Simulation summary

Formula	System	Functional	Remark	Result
pristine (10-10) face of GaN	ordered monolayer of C6H6O (R-OH → RO* + H*, R = phenyl, H* on a surface anion)	optB88-vdW on rev-vdW-DF2 geometries	this kind of calculation missed its lab check	molecular areal density of lowest energy per molecule (candidates 2.43, 3.04 and 4.06) 3.04 molecules/nm²
Cl-doped Σ17(530)[001] symmetric tilt grain boundary in bcc W	occupying W lattice sites, 3.42 solutes per nm²	PBEsol+SOC + Landauer transport	the same calculation in r2SCAN missed its lab check on pure metals' clean boundaries; the solute changed the boundary's structure; may not be converged	impurity-induced excess boundary resistance (resistance × area) 0.36 fΩ m²; AR 1.98 fΩ m²; average electron reflection coefficient 60.8 %; areal Landauer conductance 0.3064 ×10¹⁵ S/m²